When a V_As centre in the near-interface region of Al2O3 on cation-terminated In0.5Ga0.5As(001) (7.9 Å into the In0.5Ga0.5As from interface 2, the lower cation-terminated (001) face of In0.5Ga0.5As against Al2O3, at a site bonded to 2 Ga + 2 In, Fermi level at the VBM of In0.5Ga0.5As, against grey As) is calculated with r²SCAN (remark: one site in one model; includes a wider rearrangement of the stack; not checked against measurements), the formation energy (charge -2) is 4.13 eV.
We ran rev-vdW-DF2 on adsorbed cyclo-C(CH2CH3)CH2CH2CH2CH2 on the (0001) surface of ruthenium (remark: this method missed its lab check; some starts fell apart, so it may be short-lived) and found that its formation energy (against CH4(g) and H2(g)) is 4.47 eV.
We ran HSE06 on Cl on O's site in amorphous In-Ga-Zn oxide (In:Ga:Zn = 5:1:3) (at an O site originally bonded to Zn at 1.99 Å, In at 2.05 Å, In at 2.09 Å, Fermi level at the conduction band minimum, against ½Cl2 and ½O2) (remark: a learned potential made the glass; not checked against measurements; one site in one model) and found that its formation energy (charge +1) is 0.99 eV.
When a neutral vacancy on the Al sublattice (V_Al) in cubic ScAl3 [Pm-3m, cubic] (chemical potentials bounded by the elemental phases or spontaneous vacancy formation, competing compounds not considered) is calculated with optB86b-vdW on r²SCAN geometries (remark: not checked against measurements), the formation energy (Al-rich) is 1.45 eV and the formation energy (Sc-rich) is 0.81 eV.
We ran r²SCAN on N on O's site in amorphous In-Zn oxide (In:Zn = 1:3) (at an O site originally bonded to Zn at 1.92 Å, Zn at 1.96 Å, Zn at 1.99 Å, Zn at 2.02 Å, Fermi level at the conduction band minimum, against ½N2 and ½O2) (remark: a learned potential made the glass; not checked against measurements, and a related check on crystals missed; one site in one model; in a larger cell the conduction band may take its electrons) and found that its formation energy (charge -1) is 4.55 eV.
When TiCpCl2 adsorbed on Si-terminated TiSi(210) (axes b < c < a) is calculated with r²SCAN+rVV10//rev-vdW-DF2 (remark: the same calculation in rev-vdW-DF2 missed its lab check), the formation energy (against Ti(s), CH4(g), HCl(g) and H2(g)) is 0.46 eV.
When SiHOC(CH3)(CHC(CH3)(O)) on Ir(111) is calculated with rev-vdW-DF2 (remark: this method missed its lab check), the formation energy (against CH4(g), H2O(g), SiH4(g) and H2(g)) is 1.81 eV.
When one added water molecule (whole or as two hydroxyls) in amorphous In-Ga oxide (In:Ga = 3:1) (at a site beside a void where it rests at charge 0 as two hydroxyls, with O bonded to In at 2.08 Å, In at 2.18 Å, and O bonded to Ga at 2.02 Å, In at 2.11 Å, Fermi level at the conduction band minimum, against water vapour) is calculated with HSE06 (remark: a learned potential made the glass; not checked against measurements, and a related check on crystals missed; without dispersion; one site in one model), the formation energy (charge 0) is -0.54 eV.
We ran r²SCAN on interstitial O in amorphous Ga-Zn oxide (Ga:Zn = 5:1) (at a site where it rests at charge 0 as a peroxide ion, with O bonded to Ga at 2.06 Å, Ga at 2.07 Å, and O bonded to Ga at 1.93 Å, Ga at 2.06 Å, Fermi level at the conduction band minimum, against ½O2) (remark: a learned potential made the glass; not checked against measurements, and a related check on crystals missed; one site in one model) and found that its formation energy (charge 0) is 0.54 eV and its formation energy (charge -2) is -2.27 eV.
We ran HISS on interstitial hydrogen near the interface between amorphous HfO2 and the underlying amorphous InGaZn4O7 (a-HfO2, 1.1 Å from interface 1, 1 O (q = +1) or 1 Hf + 1 Zn (q = -1) neighbors, E_F at a-InGaZn4O7 VBM, chemical potential from the H2 molecule) (remark: one site in one model; not checked against measurements) and found that its formation energy (charge +1) is -3.53 eV.
When acac adsorbed on Rh(211) (acac: acetylacetonate) is calculated with optB88-vdW//rev-vdW-DF2 (remark: the same calculation in rev-vdW-DF2 missed its lab check), the formation energy (against CH4(g), H2O(g) and H2(g)) is 3.45 eV.
We ran DD-PBE0 on Cl-doped amorphous Ga-Zn-O (one Cl_O, Ga:Zn = 1:5) (O site, originally CN = 3 with r(O–Ga) = 1.82, 1.84 Å and r(O–Zn) = 1.98 Å, E_C − E_F = 0, w.r.t. ½Cl2 and ½O2) (remark: a learned potential made the glass; not checked against measurements; one site in one model; the ion has left its site, so it's more like an interstitial near a neutral vacancy) and found that its formation energy (charge -1) is 1.47 eV.
When Cl on O's site in amorphous Ga2O3 (at an O site originally bonded to Ga at 1.79 Å, Ga at 1.86 Å, Ga at 1.98 Å, Fermi level at the conduction band minimum, against ½Cl2 and ½O2) is calculated with HSE06 (relaxed in HSE06) (remark: a learned potential made the glass; not checked against measurements; one site in one model; the ion has left its site, so it's more like an interstitial near a neutral vacancy; includes a lasting rearrangement of the glass), the formation energy (charge -1) is 2.91 eV.
When interstitial hydrogen near the interface between amorphous HfO2 and the underlying amorphous In2O3 (within amorphous In2O3, 1.7 Å off interface 2, attached to 1 O in charge state q = +1, to 2 In in charge state q = -1, electron chemical potential at the VBM of a-In2O3, H2 molecules as reference) is calculated with HSE06 (remark: one site in one model; not checked against measurements), the formation energy (charge +1) is -3.76 eV and the formation energy (charge -1) is 3.86 eV.
We ran RPBE//rev-vdW-DF2 on CH2CC adsorbed on the Si-terminated NiSi2(111) surface (remark: the same calculation in rev-vdW-DF2 missed its lab check) and found that its formation energy (against CH4(g) and H2(g)) is 5.37 eV.
When Ru(Me-amd)2(CO) adsorbed on Al-terminated RuAl(100) (Me-amd: N,N'-dimethylacetamidinate) is calculated with r²SCAN+rVV10//rev-vdW-DF2 (remark: the same calculation in rev-vdW-DF2 missed its lab check), the formation energy (against Ru(s), CH4(g), NH3(g), H2O(g) and H2(g)) is 8.21 eV.
When interstitial fluorine in amorphous indium gallium zinc oxide (In:Ga:Zn = 1:1:2) (fluoride site at q = -1, bond lengths F–Zn 2.03 and 2.14 Å, F–In 2.20 Å, E_F at the CBM, relative to ½F2) is calculated with DD-PBE0 (remark: a learned potential made the glass; not checked against measurements; one site in one model), the formation energy (charge -1) is -4.28 eV.
We ran RPBE//rev-vdW-DF2 on CHCCH/Mo(110) (remark: the same calculation in rev-vdW-DF2 missed its lab check) and found that its formation energy (against CH4(g) and H2(g)) is 3.09 eV.
When CH3CHCHC adsorbed on the Si-terminated Mo3Si(110) surface is calculated with r²SCAN+rVV10//rev-vdW-DF2 (remark: the same calculation in rev-vdW-DF2 missed its lab check), the formation energy (against CH4(g) and H2(g)) is 3.97 eV.
When interstitial H near the interface of amorphous Al2O3 on amorphous InGaZn4O7 (3.9 Å into the amorphous Al2O3 from interface 1, bonded to 1 O at charge +1, bonded to 2 Al at charge -1, Fermi level at the VBM of amorphous InGaZn4O7, against H2 molecules) is calculated with HSE06 (remark: one site in one model; not checked against measurements), the formation energy (charge +1) is -2.98 eV, the formation energy (charge 0) is 2.56 eV and the formation energy (charge -1) is 4.34 eV.
When Ti(cyclo[CCHCHCHCHCH])(C6H6) adsorbed on Si-terminated C54-TiSi2(111) is calculated with r²SCAN+rVV10//rev-vdW-DF2 (remark: the same calculation in rev-vdW-DF2 missed its lab check), the formation energy (against Ti(s), CH4(g) and H2(g)) is 12.97 eV.
We ran r²SCAN on an O vacancy near the interface of amorphous HfO2 on amorphous InGaZnO4 (4.0 Å into the amorphous InGaZnO4 from interface 1, at a site bonded to 3 Ga, Fermi level at the VBM of amorphous InGaZnO4, against O2 molecules) (remark: one site in one model; includes a wider rearrangement of the stack; not converged with the cell's size; a lower structure may be missing; not checked against measurements) and found that its formation energy (charge +2) is 0.37 eV.
When interstitial oxygen near the interface between amorphous HfO2 and the underlying amorphous In3GaZn2O8 (1.8 Å into the amorphous In3GaZn2O8 from interface 1, bonded to 1 Hf + 1 O at charge +2, bonded to 1 Hf + 2 Zn at charge -2, Fermi level at the VBM of amorphous In3GaZn2O8, against O2 molecules) is calculated with HISS (remark: one site in one model; its depth differs with its charge; not checked against measurements), the formation energy (charge +2) is -1.09 eV, the formation energy (charge +1) is -0.22 eV, the formation energy (charge -1) is 3.20 eV and the formation energy (charge -2) is 4.94 eV.
We ran optB88-vdW//rev-vdW-DF2 on Ti(CH2)(CH3) adsorbed on Al-terminated Al3Ti(110) (remark: the same calculation in rev-vdW-DF2 missed its lab check) and found that its formation energy (against Ti(s), CH4(g) and H2(g)) is 0.95 eV.
When cyclo[CH(SiI)CHCHCHCH] adsorbed on Si-terminated PtSi(011) (axes b < a < c) is calculated with r²SCAN+rVV10//rev-vdW-DF2 (remark: the same calculation in rev-vdW-DF2 missed its lab check; some starts fell apart, so it may be short-lived), the formation energy (against HI(g), SiH4(g), CH4(g) and H2(g)) is 3.60 eV.
We ran HSE06 on N-doped amorphous In-Zn-O (one N_O, In:Zn = 1:5) (O site with initial bond lengths O–Zn 2.02, 2.04, 2.05 Å and O–In 2.30 Å, Fermi level at the CBM, chemical potentials from ½N2 and ½O2) (remark: a learned potential made the glass; not checked against measurements, and a related check on crystals missed; a single hole may be bound too weakly; one site in one model) and found that its formation energy (charge 0) is 4.62 eV.
We ran HSE06 (relaxed in HSE06) on interstitial oxygen in amorphous indium gallium zinc oxide (In:Ga:Zn = 1:3:6) (at a site where it rests at charge 0 as a peroxide ion, with O bonded to Ga at 1.93 Å, Ga at 1.95 Å, and O bonded to Zn at 1.97 Å, Zn at 2.05 Å, Fermi level at the conduction band minimum, against ½O2) (remark: a learned potential made the glass; not checked against measurements, and a related check on crystals missed; one site in one model; includes a lasting rearrangement of the glass) and found that its formation energy (charge -1) is -0.16 eV.
We ran RPBE//rev-vdW-DF2 on CCHCHCHCCHC/Ni(111) (remark: the same calculation in rev-vdW-DF2 missed its lab check) and found that its formation energy (against CH4(g) and H2(g)) is 10.54 eV.
We ran r²SCAN on interstitial O near the interface of amorphous Al2O3 on amorphous InGaZnO4 (2.3 Å into the amorphous Al2O3 from interface 1, bonded to 1 Al + 1 In + 1 O at charge +1, bonded to 2 Al + 1 In at charge -2, Fermi level at the VBM of amorphous InGaZnO4, against O2 molecules) (remark: one site in one model; includes a wider rearrangement of the stack; not converged with the cell's size; not checked against measurements) and found that its formation energy (charge 0) is 0.79 eV and its formation energy (charge -2) is 2.23 eV.
We ran HISS on the fluorine-on-oxygen substitutional defect in amorphous indium-gallium-zinc oxide (In:Ga:Zn molar ratio of 1:4:1) (E_F at the CB minimum, chemical potentials set to half the F2 and O2 energies, oxygen site previously 1.82 Å from Ga, 1.96 Å from Zn and 2.08 Å from In) (remark: a learned potential made the glass; not checked against measurements; one site in one model) and found that its formation energy (charge +1) is 0.07 eV and its formation energy (charge -1) is 0.36 eV.
We ran optB88-vdW//rev-vdW-DF2 on CH3C(C)CH2 adsorbed on Al-terminated γ-TiAl(110) (remark: the same calculation in rev-vdW-DF2 missed its lab check) and found that its formation energy (against CH4(g) and H2(g)) is 3.48 eV.
When W(OH) adsorbed on Si-terminated t-WSi2(112) is calculated with optB88-vdW//rev-vdW-DF2 (remark: the same calculation in rev-vdW-DF2 missed its lab check), the formation energy (against W(s), H2O(g) and H2(g)) is -0.59 eV.